Calculated properties

Crystal  Space group  System  Method  Calculated band gap [eV]  experimental value
monoclinic Ta<sub>3</sub>HfO<sub>8</sub>  P2/c, monoclinic  -  r2SCAN-L  0.0  -
monoclinic In<sub>2</sub>Sc<sub>3</sub>BN<sub>6</sub>  Pm, monoclinic  -  r²SCAN  1.6  -
orthorhombic carbon ditelluride (CTe<sub>2</sub>)  Cmce, orthorhombic  -  HSE06+D3  1.5  -
MgSe  I-43m  -  GW (G0W0 from HSE06)  4.9  MgSe (zincblende, F-43m): band gap = 4.0 eV
Fe4InGaN2  P-6m2  -  HSE  0.0  -
B11 TiAu  P4/nmm, tetragonal  +3% (110) biaxial strain, out-of-plane dimension fixed  GGA-PBEsol  0.0  -
monoclinic Ge<sub>8</sub>Cd<sub>2</sub>SeS<sub>5</sub>Te<sub>4</sub>  Cm, monoclinic  -  HISS  1.2  -
ZnAuAg3  Cm  -  HSEsol  0.0  -
monoclinic MgV<sub>5</sub>O<sub>12</sub>  C2, monoclinic  under uniaxial strain of -2% in the [100] direction  HSE12s  1.7  -
orthorhombic K<sub>2</sub>Rb<sub>2</sub>TeSe  Imma, orthorhombic  -  r2SCANh  2.9  -
tetragonal Sr<sub>4</sub>Hf<sub>3</sub>O<sub>10</sub>  I4/mmm, tetragonal  -  HSE  5.2  -
LuTaSe4  P2/c  at 1 GPa  HSE12s  1.1  -